Q: What does HSE06 hybrid DFT give for Cr₃Rb₃Se₅S in Cm, No. 8?
A: The magnetic moment is 0.75 μB/atom.

Task: estimate the PBEsol+SOC result for Mn₃Al₂Hf in P4/mmm, No. 123 (shear strain of +1.8% between the [100] and [001] directions).
Answer: magnetic moment 1.22 μB/atom